Computed values

| formula | space group | system | theory | density of states within about 0.4 eV of the Fermi level [states/eV per atom] |
|---|---|---|---|---|
| Ta$_{2}$Mo$_{2}$CN | P$\bar{3}$m1, No. 164 | O$_{\mathrm{C}}$ center, site fraction 1/4 | AM05 | 0.616 |
| Ca$_{2}$PtZn$_{3}$Ga$_{4}$ | P$\bar{4}$m2, No. 115 | - | DFT-PBEsol | 0.437 |
| ScMn$_{2}$C$_{2}$ | Fddd, No. 70 | - | SG4 | 0.708 |
| Y$_{5}$SnTe$_{4}$ | I4/m, No. 87 | - | vdW-DF3-opt2 | 0.486 |
| Mg$_{2}$Pt$_{6}$B | Fm$\bar{3}$m, No. 225 | Ca$_{\mathrm{Mg}}$ center, site fraction 1/8 | r2SCAN+SOC | 0.469 |
| B2 IrAl | - | Pt$_{\mathrm{Ir}}$ center, site fraction 1/16 | DFT (LDA) | 0.429 |
| MgAgZn$_{2}$Se$_{4}$ | I$\bar{4}$2m, No. 121 | Au$_{\mathrm{Zn}}$ center, site fraction 1/8 | DFT-r2SCAN | 0.521 |
| W$_{3}$Co$_{2}$Rh | P$\bar{1}$, No. 2 | - | DFT-r2SCAN | 0.804 |
| Pd$_{8}$In$_{2}$Bi | P4/mmm, No. 123 | - | r2SCAN+SOC | 0.405 |
| Sc$_{7}$Te | Cmcm, No. 63 | Se$_{\mathrm{Te}}$ center, site fraction 1/4 | SG4 | 1.346 |
| Ru$_{3}$PtAl$_{4}$ | R$\bar{3}$m, No. 166 | Al$_{\mathrm{Ru}}^{0}$ center (14-fold site), calculated in a cell of 32 atoms | MGGAC | 0.208 |
| TiCuAl$_{5}$ | R3m, No. 160 | Sn$_{\mathrm{Al}}$ center (site 4 of 5), site fraction 1/20 | HSEsol | 0.475 |
| Mg$_{2}$Pd$_{4}$AuBi | R$\bar{3}$m, No. 166 | Va$_{\mathrm{Au}}^{0}$ center, calculated in a cell of 32 atoms | vdW-DF-cx | 0.400 |
| Ta$_{2}$RuCo$_{5}$ | Cmmm, No. 65 | Pd$_{\mathrm{Ru}}$ center, site fraction 1/4 | DFT-HSE06 | 0.326 |
| Ni2In3Sb | Fmm2 | - | DFT-HSE06 | 0.364 |
| Pd$_{6}$CuIn$_{5}$ | C2/m, No. 12 | Cu$_{\mathrm{In}}^{0}$ center (site 1 of 3), calculated in a cell of 24 atoms | HISS | 0.278 |